When the gas-phase reaction TiCl3(OMe) → TiCl3 + OMe is calculated with ωB97M(2)//PBE0-D3(BJ) (remark: not checked against measurements), the bond dissociation enthalpy at 298 K is 401.3 kJ/mol.
We ran DD-RSH-CAM on a Mn_Ge center in zinc-blende Ge₀.₅Si₀.₅ (space group F4̄3m) (remark: unreliable, as a larger cell changes the relaxation energy greatly; this method missed its lab check on levels) and found that its mean phonon energy (electron capture at charge 0) is 34 meV.
We ran HSE06 hybrid DFT on the F_O–Si_Hf center in monoclinic hafnia (most stable configuration of each charge state) (remark: the supercell may bias an open shell's anisotropy; not checked against measurements) and found that its slope of the formation energy with tensile biaxial strain in the (001) plane (charge 0) is 28 meV/% and its slope of the formation energy with tensile strain under uniaxial stress along [100] (charge 0) is -12 meV/%.
When a C atom (bonded to 3 H and In; one of 2 alike) of intact adsorbed InMe3 on clean C54-TiSi₂(001) (0.64 nm⁻² coverage) is calculated with RPBE ΔSCF on r²SCAN+rVV10 geometries (remark: not checked against measurements; the thin slab distorts; the surface is metastable, as it has a lower form; at best metastable, as a reacted form is lower), the core-level C 1s binding-energy shift (relative to C bonded to 3 H and In in gaseous InMe3, after adding the adsorbate-free surface's work function) is -2.16 eV.
We ran r²SCAN+rVV10 on a short-circuited metal-insulator-metal stack (metal: W(110), insulator: wurtzite Al₀.₇₅Sc₀.₂₅N(0001)) (t = 8 cation layers, ordered zigzag chains of minority cations, bcc W strained to film, monodomain, abrupt interfaces) (remark: not checked against measurements) and found that its lower principal strain of the electrode to fit the film (positive if tensile) is -6.7 % and its higher principal strain of the electrode to fit the film (positive if tensile) is -0.5 %.
We ran ωB97M-V//ωB97X-D3(BJ) on BFI⁻ formation by electron attachment to gas-phase BF₂I with loss of a neutral fluorine atom (remark: not checked against measurements) and found that its thermochemical threshold energy at 0 K is 5.05 eV.
When PdAl (space group P213) (0.2 at.% excess Pd) is calculated with RPBE + transition-state theory with r²SCAN vibrations (remark: the same calculation in r2SCAN missed its lab check on diffusion in compounds), the Arrhenius activation energy at 300 °C of the net-transport (not tracer) diffusivity of whole formula units is 1.72 eV, the log10 of the net-transport (not tracer) diffusivity of whole formula units in cm²/s at 100 °C is -27.7, the log10 of the net-transport (not tracer) diffusivity of whole formula units in cm²/s at 300 °C is -19.6 and the log10 of the net-transport (not tracer) diffusivity of whole formula units in cm²/s at 400 °C is -17.3.
When an In atom (bonded to 6 O; 2.68 Å from the defect) at interstitial H (charge -1; as a hydroxyl; nearest metals Zn at 2.2 Å, Zn at 2.4 Å, In at 2.6 Å, In at 2.6 Å and In at 2.7 Å) in a-In-Zn-O (cation ratio In:Zn = 1:1) is calculated with HSE06 on r²SCAN geometries (remark: such values missed their lab check, which had only other elements; a learned potential made the glass; metals trap two of the electrons, and in HSE06 such forms are almost never as stable as charge +1; includes a lasting rearrangement of the glass), the quadrupole coupling C_Q of ¹¹⁵In is 231 MHz.
We ran transition-state theory on rev-vdW-DF2//r²SCAN+rVV10 on bis(ethylcyclopentadienyl)ruthenium adsorbed on a full inhibitor layer of pyridine (bound by pyridine → pyridine*; 2.5 per nm²) on Ru(0001) (clean surface) (supercell area 1.57 nm², p_gas = 10 Pa) (remark: not checked against measurements; with estimated vibrations) and found that its log10 of the equilibrium fractional coverage by the intact molecule, ignoring reactions (250 °C) is -7.5.
When the step in which adsorbed CH₂C and adsorbed O react to give adsorbed CHC and adsorbed OH on Mo(321) is calculated with r²SCAN+rVV10//rev-vdW-DF2 (remark: not checked against measurements), the reaction energy (each species adsorbed separately) is 0.05 eV.
When an O atom (bonded to 3 Ga; 2.51 Å from the defect) at an O vacancy (charge 0; the missing O was bonded to 2 Ga and 1 Zn; nearest metals Ga at 1.6 Å, Ga at 1.8 Å, Zn at 2.5 Å, Ga at 3.0 Å and Ga at 3.3 Å) in a-Ga-Zn-O (cation ratio Ga:Zn = 5:1) is calculated with LAK on r²SCAN geometries (remark: such values missed their lab check; a learned potential made the glass), the quadrupole coupling C_Q of ¹⁷O is 3.86 MHz.
When the Ge_Si–In_Si center in diamond cubic silicon (charge -1, atom: Si with 3 Si at 2.33 Å and 1 In at 2.51 Å, 2.5 Å from the defect) is calculated with PBEsol ΔSCF on r²SCAN geometries (remark: such values missed their lab check; one k-point can split like atoms by about 0.3 eV; the frozen core may make Si's shifts 10 to 20% too large), the core-level Si 2p binding-energy shift (relative to the perfect crystal) is -0.75 eV.
When the gas-phase insertion MoH2Cp2 + SiH2 → MoH(SiH3)Cp2 is calculated with PBE0-D3(BJ)//ωB97X-D3(BJ) (remark: the same calculation in ωB97M-V missed its lab check on activation energies), the activation enthalpy at 298 K (from separated reactants, singlet path) is -100.8 kJ/mol.
When the N dopant at the O site of amorphous In-Zn-O with cation ratio In:Zn = 2:1 (O site originally coordinated by three In atoms at 2.09, 2.09 and 2.12 Å) is calculated with HSE06 hybrid DFT (remark: a learned potential made the glass; not checked against measurements, and a related check on crystals missed; one site in one model; includes a lasting rearrangement of the glass), the reaction energy of filling the O vacancy (negative if favourable) (from ½N2, charge 0 when empty and -1 when filled, Fermi level at the conduction band minimum) is 1.79 eV and the reaction energy of filling the O vacancy (negative if favourable) (from ½N2, charge +2 when empty and -1 when filled, Fermi level at the conduction band minimum) is 2.93 eV.
When a neutral Mg atom interacting with a neutral Ru atom in vacuum (head-on approach along the lowest potential curve found, at the stated c.m. energy) is calculated with scalar-relativistic CCSD(T) (remark: not checked against measurements), the distance of closest approach (at 3 eV) is 1.761 Å, the distance of closest approach (at 10 eV) is 1.506 Å, the distance of closest approach (at 30 eV) is 1.249 Å, the distance of closest approach (at 100 eV) is 0.979 Å, the distance of closest approach (at 300 eV) is 0.731 Å and the distance of closest approach (at 3000 eV) is 0.3347 Å.
We ran r²SCAN+rVV10 on the etch step (*O)3Si(CH3) + H2O(g) → (*O)3Si(OH) + CH4(g) (H2O replacing CH3) on amorphous SiO2 with 4.1 Si-CH3 per nm² (at the Si that starts bonded to O at 1.62, O at 1.64, O at 1.67 and C at 1.85 Å, whose 1.85 Å bond breaks, 1.45 nm² cell) (remark: not checked against measurements; may include the release of crowding strain; one patch of a glass that a learned potential made; one site of one small amorphous model) and found that its reaction energy (from the separated reactants to the separated products) is -1.24 eV, its reaction energy (from the separated reactants to the adsorbed products, before desorption) is -1.44 eV and its desorption energy of the gaseous product is 0.20 eV.
We ran ωB97M-V/SMD//B3LYP-D4 with 12 explicit outer waters on the deprotonation of [Al(HO₂)(H₂O)₅]²⁺ in water to give [Al(HO₂)(OH)(H₂O)₄]⁺ and H⁺ (ligand, in any protonation state: peroxide) (remark: this method missed its lab check; the method's mean absolute error on like measurements is 1.6 log units) and found that its pKa at 25 °C is 5.9 and its standard Gibbs energy of reaction at 25 °C is 33.8 kJ/mol.
We ran r²SCAN-D4/SMD//B3LYP-D4 on H₃PO₄ + GaCl₂(AsH₂)(H₂O) = P(O)(OH)₂(OGaCl₂(H₂O)) + AsH₃ (aqueous, forward reaction) (undissociated solutes at 1 mol L⁻¹ in pure water, no explicit solvent molecules) (remark: checked against only a few measurements) and found that its Gibbs energy of reaction at 25 °C is -28.8 kJ/mol.
We ran r²SCAN ΔSCF on an O atom (neighbours Zn at 2.07 Å (which has 4 O), In at 2.12 Å (6 O), In at 2.15 Å (6 O), In at 2.17 Å (5 O)) in a-InGaZnO₄ (cooling rate 270 K/ps) (quenched, defect-free, sample ID 5) (remark: not checked against measurements; a learned potential made the glass) and found that its core-level O 1s binding-energy shift (relative to its element's mean in the defect-free film) is 0.02 eV.
When a free-standing 1.78 nm thick (111) film of Ir (space group Fm-3m) (8 atomic layers, with 7.8 O atoms/nm² adsorbed in an ordered layer on the top face, 300 K, current along [1-21]) is calculated with r2SCAN meta-GGA (remark: not checked against measurements), the ballistic conductance per width is 32.9 G₀/nm, the ballistic conductance per cross-sectional area is 1.43 ×10¹⁵ S/m², the ratio to the bulk's ballistic conductance per area is 0.721, the ratio to the bulk's conductivity (at the same constant relaxation time) is 0.540 and the ratio to the clean film's ballistic conductance (along the same crystal direction) is 0.852.
When the reaction P-O + H2 → P-H + H-O of one molecule with one P-O bond in glassy phosphosilicate network of composition Si₃₂P₄O₇₄ with 0.125 P atoms per Si (local environment of one typical 1.55 Å bond: 4 O around the attacked P, 1 P and 1 Si around the departing O, with a 145° bond angle at the latter) is calculated with r²SCAN on r²SCAN+rVV10 geometries (remark: the same calculation in r2SCAN+rVV10 missed its lab check on reaction energies; the glass is a bond-switching model), the reaction energy (from the free gas and the empty glass, negative if favourable) is 0.52 eV.
We ran r²SCAN + SOC on NbS (space group P-6m2) (r2SCAN structure) and found that its product ρλ of resistivity and mean free path (constant mean free path, along a) is 9.74 ×10⁻¹⁶ Ω m², its product ρλ of resistivity and mean free path (constant mean free path, along c) is 6.31 ×10⁻¹⁶ Ω m² and its product ρλ of resistivity and mean free path (constant mean free path, from the conductivity's mean over directions) is 8.25 ×10⁻¹⁶ Ω m².
We ran PBE0-D3(BJ)/SMD//B3LYP-D4 on the cleavage of the In–O bond by aqueous F⁻ in the In(OH)F(H₂O)-OIn(OH)₂(H₂O) cluster model of In₂O₃ (with 3 extra explicit water molecules and 1 M etchant, route where the new group first attaches to the metal) (remark: this method missed its lab check; rough, as its top isn't a saddle; the metal has fewer neighbors than in many solids, so may react far more easily than its film; the metal may hold too few waters; ωB97M-V's barriers on metals are below measured ones; forms with a further bridge, which can be much lower, were left out) and found that its Gibbs energy barrier at 25 °C (largest rise from the reactants or any minimum reached first) is 29.9 kJ/mol and its log10 of the Eyring rate per bond in s⁻¹ (25 °C, 1 mol/L of etchant) is 7.5.
When a neutral Be atom interacting with a neutral Sb atom in vacuum (lowest-lying state found, measured from the free-atom dissociation limit) is calculated with scalar-relativistic LDA (remark: not checked against measurements), the interaction energy (1.5 Å apart) is 4.970 eV, the interaction energy (1.6 Å apart) is 2.480 eV, the interaction energy (1.8 Å apart) is -0.364 eV, the interaction energy (2 Å apart) is -1.466 eV and the interaction energy (2.2 Å apart) is -1.668 eV.